Task: estimate the TASK on r2SCAN geometries result for C-doped Ge (Fd-3m, 3.12 at.% substitutional C, 1.4×10²¹ cm⁻³) (periodically repeated neutral dopants, lattice constants fixed at the undoped r2SCAN values, no SOC, L-point conduction band edge) (remark: not checked against measurements).
Answer: number of free carriers per dopant atom in the host bands 0.00

Task: estimate the RPBE//rev-vdW-DF2 result for the reaction Sc(N(CH3)2)3(g) + 6 [AlH(CH3)2]2(g) → Al3Sc(s) + 9 Al(CH3)3(g) + 3 HCN(g) + 9 H2(g) (remark: this method missed its lab check, putting depositions too far uphill).
Answer: reaction energy (electronic) 7.24 eV, Δ_rG at 200 °C, p_i = 1 bar for every gas -3.77 eV, Δ_rG at 300 °C, p_i = 1 bar for every gas -5.76 eV and Δ_rG at 400 °C, p_i = 1 bar for every gas -7.75 eV

Q: What does HSE06//r2SCAN+rVV10 give for the reaction O(surface) + 2 HF(g) → 2 F(surface) + H2O(g) on initially bare ZrO2(-111) (monoclinic phase), 1.5 O/nm² exchanged, 2 F in for every O out (surface unit cell of 1.33 nm²) (remark: not checked against measurements)?
A: The mean energy change of the reaction on going from zero to this coverage is -2.22 eV and the mean ΔE_rxn from 0.8 nm⁻² up to this coverage is -2.16 eV.

Task: estimate the DFT (PBEsol) result for antipolar orthorhombic (Pbca) Hf0.5Zr0.5O2 with V on 6.25% of the cation sites and N on 3.12% of the anion sites (stress-free, one quasi-random Hf15Zr15V2O62N2 cell) (remark: not checked against measurements).
Answer: calculated energy gap (counting any defect levels) 2.22 eV

Task: estimate the hybrid DFT (HSE06) result for the N_O defect in a-Ga-Zn-O (Ga/Zn = 1/1) (on a host O site, original nearest neighbours Ga (1.83 Å), Ga (1.88 Å) and Zn (1.99 Å)) (remark: a learned potential made the glass; not checked against measurements, and a related check on crystals missed; a single hole may be bound too weakly; one site in one model).
Answer: correlation energy U 0.23 eV

Task: estimate the DFT (r2SCAN) result for polar o-HfO2 with 3.12% of the cations replaced by Be and 1.56% of the O sites left vacant as compensation (zero stress, one Hf31BeO63 SQS supercell, coherent switching path through the t-phase) (remark: the same calculation in r2SCAN+rVV10 missed its lab check; the tetragonal structure is distorted; real films switch at far lower fields).
Answer: intrinsic coercive field for forward switching, from the steepest slope of the energy path 14.2 MV/cm and intrinsic E_c from the steepest slope of the path (backward) 13.9 MV/cm

Task: estimate the ωB97M-V/C-PCM//B3LYP-D4 result for the aqueous cleavage of the Si-O bond of SiF3-OSiH3 (a cluster model of SiO2) by water (helped by F⁻) (3 further explicit waters, etchant at 1 mol/L, associative path) (remark: this method missed its lab check; the change with temperature is unreliable).
Answer: decadic logarithm of the Eyring–Polanyi rate per bond in s⁻¹ at 80 °C with etchant at 1 mol dm⁻³ 3.1

Task: estimate the LAK with a full core hole on r2SCAN geometries result for an O atom (neighbours Ga at 1.83 Å (which has 4 O), Zn at 1.98 Å (4 O), In at 2.14 Å (5 O)) in amorphous mixed oxide of indium, gallium and zinc in the atomic proportions 1:1:4 (sample 3, generated by quenching, no defect introduced, smeared by 1 eV, energy axis anchored to the peak position measured for ZnO) (remark: such values missed their lab check; a learned potential made the glass).
Answer: X-ray absorption onset E_onset at the O K edge (0.25 Mb criterion) 531.87 eV, center of mass of the O K-edge XAS spectrum between 528 and 548 eV 538.37 eV, energy of the 1st of 5 peaks in the oxygen K-edge X-ray absorption spectrum 533.4 eV, O K-edge XAS peak position (peak 2 of 5) 535.2 eV, E_peak (O K-edge absorption, peak 3 of 5) 537.7 eV and O K-edge XAS peak position (4th of 5 peaks) 540.6 eV

Q: What does transition-state theory on HSE06-D3(BJ)//r2SCAN+rVV10 give for (cyclopentadienyl)tris(dimethylamido)hafnium adsorbed on a full inhibitor layer of acetylacetone (enol) (bound by Hacac + OH* → C5H7O2* + H2O; 3.3 per nm²) on a-HfO2 slab with 6.7 surface OH per nm² (1.19 nm² surface unit cell) (remark: not checked against measurements; one patch of a glass that a learned potential made; with estimated vibrations)?
A: The log10 of the rate coefficient for molecular desorption in s⁻¹ at 150 °C is 11.2 and the log10 of the rate coefficient for molecular desorption in s⁻¹ at 250 °C is 12.7.

Task: estimate the r2SCAN+rVV10 result for an O atom (bonded to S) of intact adsorbed MeSO3H on Mo(110) with one threefold-site O atom per two top-layer Mo atoms (2×1 periodicity) (surface coverage 0.89 nm⁻²) (remark: at best metastable, as a reacted form is lower).
Answer: O–S bond length 1.42 angstrom and vertical offset Δz from the highest non-H atom of the pre-adsorption surface 3.4 angstrom

Task: estimate the scalar-relativistic r2SCAN result for a free pair of neutral copper and bismuth atoms (lowest-lying electronic state obtained).
Answer: highest occupied molecular orbital (HOMO) energy at r = 0.35 Å -3.89 eV, highest occupied molecular orbital (HOMO) energy at r = 0.4 Å -2.91 eV, highest occupied molecular orbital (HOMO) energy at r = 0.45 Å -4.88 eV, highest occupied molecular orbital (HOMO) energy at r = 0.5 Å -4.90 eV, highest occupied molecular orbital (HOMO) energy at r = 0.6 Å -5.40 eV and highest occupied molecular orbital (HOMO) energy at r = 0.7 Å -6.22 eV

Q: What does TASK on r2SCAN geometries give for β-Ga2O3 (C2/m) with La on 4.17% of the Ga sites (1.6×10²¹ cm⁻³) (periodic array of neutral dopants, site beside 6 O, at the undoped r2SCAN lattice, site symmetry m, no spin-orbit coupling) (remark: not checked against measurements)?
A: The ratio of doped to pristine conduction band velocity where E_F would lie with one electron per dopant, corrected for the array's zone folding is 1.01, the unfolded conduction-band spectral weight at the Fermi level expected for one electron per dopant is 91 %, the relative La weight in conduction-band states at the one-electron-per-dopant filling level is 0.6 % and the projected weight of the undoped conduction band on the atom to be replaced, at the level one electron per dopant would reach is 2.1 %.